Calculated properties

With optB88-vdW//r²SCAN+rVV10, we obtain for the reaction Ru(EtCp)2 → C14H17Ru* + H* (by C-H scission; Ru(EtCp)2 = bis(ethylcyclopentadienyl)ruthenium) at a full inhibitor layer of aniline (bound by aniline + OH* → C6H6N* + H2O; 2.7 per nm²), less one molecule per cell, on a-MoO3 with 4.1 OH/nm² (Mo native oxide model) (1.46 nm² surface unit cell) (remark: not checked against measurements; a structure isn't fully relaxed; its electronic state is in doubt; one patch of a glass that a learned potential made) a reaction energy from the separated reactants to the adsorbed products of -0.43 eV.
With optB88-vdW//r²SCAN+rVV10, we obtain for the reaction C2H5O* → C2H4O + H* at a full inhibitor layer of ethanol (bound by EtOH → C2H5O* + ½ H2; 6.7 per nm²) on bare TiN(100) (1.78 nm² cell) (remark: r2SCAN+rVV10 missed its lab check on layers' densities and losses; other bonds change too; the reference surface relaxed to a lower form) a reaction energy ΔE, products in the adsorbed state of 1.54 eV, an E_rxn, separated final state of 2.84 eV and an energy required to desorb the gaseous product of 1.30 eV.
With rev-vdW-DF2//r²SCAN+rVV10, we obtain for the reaction O-[C3H9Si]* + SiH(NMe2)3 → O-SiH(NMe2)2* + [C3H9Si]NMe2 (SiH(NMe2)3 = tris(dimethylamino)silane) at a full inhibitor layer of (dimethylamino)trimethylsilane (bound by SiMe3(NMe2) + H* → SiC3H9* + C2H7N; 0.7 per nm²) on methylated amorphous SiO2 as a model for SiOCH, with 2.8 Si–CH3 nm⁻² and 1.4 OH nm⁻² (1.45 nm² surface unit cell) (remark: not checked against measurements; one patch of a glass that a learned potential made; the slab may have a lower form) a reaction energy from the separated reactants to the adsorbed products of -0.34 eV and a reaction energy between isolated reactants and isolated products of -0.08 eV.
Calculations on the reaction Mo(C6H6)(C6H6·H)* + H2 → MoH(C6H6)(C6H6·H)* + H* (with that H on an atom that held the fragment) on β-Si3N4(0001) with 6.0 OH and 6.0 NH per nm², carrying the product of O-H* + Mo(C6H6)2 → O-Mo(C6H6)(C6H6·H)* (1.50 nm² surface unit cell) with rev-vdW-DF2//r²SCAN+rVV10 (remark: not checked against measurements; a product has no bond to the surface, and might desorb; other bonds change too; the slab has a lower form) yield a reaction energy from the separated reactants to the adsorbed products of -0.44 eV.
Calculations on the reaction SiH3(NSi2H6) → SiH3(NSi2H6)* (between the inhibitors) at a full inhibitor layer of aniline (bound by aniline → C6H6N* + ½ H2; 2.7 per nm²) on bare tungsten(110) (1.48 nm² surface unit cell) with rev-vdW-DF2//r²SCAN+rVV10 (remark: not checked against measurements; the inhibitors move aside, over an unknown barrier) yield a reaction energy from the separated reactants to the adsorbed products of -1.93 eV.
With optB88-vdW//r²SCAN+rVV10, we obtain for the reaction Hacac → acac* + H* (by O-H scission, with the H going to the surface's N; Hacac = acetylacetone (enol)) on distorted bare cubic TaN(100) surface (1.54 nm² surface unit cell) (remark: not checked against measurements; a structure isn't fully relaxed; its electronic state is in doubt; the ideal slab's distortion is peculiar to this cell) a reaction energy from the separated reactants to the adsorbed products of -3.24 eV.
Calculations on the reaction MoO2Cl2 → MoO2Cl* + Cl* at a full inhibitor layer of butylphosphonic acid (bound by BuPO3H2 → PC4H10O3* + ½ H2; 4.8 per nm²) on bare Pt(111) (1.67 nm² cell) with optB88-vdW//r²SCAN+rVV10 (remark: not checked against measurements) yield a reaction energy from the separated reactants to the adsorbed products of 0.27 eV.
With rev-vdW-DF2//r²SCAN+rVV10, we obtain for the reaction Hf(NMe2)4 → HfC8H24N4(H)* (in which the surface's O-H bond parts, with what it took from the surface in brackets; Hf(NMe2)4 = tetrakis(dimethylamido)hafnium) at a full inhibitor layer of butyltrihydroxysilane (bound by Si(nBu)(OH)3 + OH* → SiC4H11O3* + H2O; 4.2 per nm²) on amorphous HfO2 with 6.7 OH per nm² (1.19 nm² cell) (remark: not checked against measurements; one patch of a glass that a learned potential made; the reference layer relaxed to a lower form) a reaction energy from the separated reactants to the adsorbed products of -0.71 eV.
Calculations on the reaction Hf(NEtMe)4 → C12H31HfN4* + H* (by C-H scission, on the surface's metal atoms; Hf(NEtMe)4 = tetrakis(ethylmethylamido)hafnium) on (2×1)-O/Mo(110) with 1/2 ML of O at 3-fold sites (1.12 nm² surface unit cell) with optB88-vdW//r²SCAN+rVV10 (remark: not checked against measurements; other bonds change too) yield a reaction energy from the separated reactants to the adsorbed products of -2.72 eV.
Calculations on the reaction O-H* + Mo(cht)(CO)3 → O-Mo(CO)3(cht·H)* (Mo(cht)(CO)3 = tricarbonyl(cycloheptatriene)molybdenum) on amorphous WO3 with 4.1 OH per nm² (a model of tungsten's native oxide) (1.46 nm² cell) with HSE06-D3(BJ)//r²SCAN+rVV10 (remark: not checked against measurements; one patch of a glass that a learned potential made) yield a reaction energy from the separated reactants to the adsorbed products, with the surface annealed of -1.36 eV.
With HSE06-D3(BJ)//r²SCAN+rVV10, we obtain for the reaction O-H* + Ru(tmm)(CO)3 → O-Ru(CO)3(tmm·H)* (Ru(tmm)(CO)3 = tricarbonyl(trimethylenemethane)ruthenium) on GaN(0001), with OH on three in four of the top Ga atoms and H2O on the rest (1.05 nm² cell) (remark: not checked against measurements; includes a surface proton's move; other bonds change too; the polar slab has an unscreened field; the slab has a lower form) a reaction energy from the separated reactants to the adsorbed products, with the surface annealed of 0.08 eV.
With rev-vdW-DF2//r²SCAN+rVV10, we obtain for the reaction Ge-H* + MoOCl4 → Ge-Cl* + MoHOCl3 on Si0.5Ge0.5(100) with OH on each dimer's Si and H on its Ge, on alternate sides of the row (1.22 nm² surface unit cell) (remark: not checked against measurements; one random arrangement of the alloy) a reaction energy from the separated reactants to the adsorbed products of -0.87 eV, a reaction energy between isolated reactants and isolated products of -0.26 eV and an energy required to desorb the gaseous product of 0.61 eV.
Calculations on the reaction Si-H* + Ru(tmm)(CO)3 → Si-Ru(CO)3(tmm·H)* (Ru(tmm)(CO)3 = tricarbonyl(trimethylenemethane)ruthenium) on OH- and H-passivated Si(100)-(2×1) with one of each on every dimer and the OH groups lined up on a single side of the row (1.18 nm² surface unit cell) with ωB97M-V//r²SCAN+rVV10 (remark: not checked against measurements) yield a reaction energy from the separated reactants to the adsorbed products of -0.90 eV.
Calculations on the reaction MoO2Cl2 → MoO2Cl* + Cl* at a full inhibitor layer of aniline (bound by aniline + OH* → C6H6N* + H2O; 3.6 per nm²) on w-CoO(0001) with a bridging OH density of 5.7 × 10¹⁴ cm⁻² (Co native oxide model) (1.40 nm² surface unit cell) with HSE06-D3(BJ)//r²SCAN+rVV10 (remark: not checked against measurements) yield a reaction energy from the separated reactants to the adsorbed products of -2.08 eV.
With optB88-vdW//r²SCAN+rVV10, we obtain for the reaction Ru(tmm)(CO)3 → C7H5O3Ru* + H* (by C-H scission, on the surface's metal atoms; Ru(tmm)(CO)3 = tricarbonyl(trimethylenemethane)ruthenium) at a full inhibitor layer of aniline (bound by aniline → C6H6N* + ½ H2; 4.0 per nm²) on (2×2)-O/Ru(0001) with 1/4 ML of O at hcp sites (1.76 nm² surface unit cell) (remark: not checked against measurements; includes a rearrangement of the surface; the inhibitors move aside, over an unknown barrier) a reaction energy from the separated reactants to the adsorbed products of 1.33 eV.
Calculations on the reaction MoCl5 → MoCl4* + Cl* at a full inhibitor layer of butanethiol (bound by BuSH → C4H9S* + ½ H2; 6.5 per nm²), less one molecule per cell, on bare NiAl(110) (0.92 nm² cell) with r²SCAN+rVV10 (remark: not checked against measurements; the inhibitors move aside, over an unknown barrier; the reference layer relaxed to a lower form) yield a reaction energy from the separated reactants to the adsorbed products of -1.20 eV.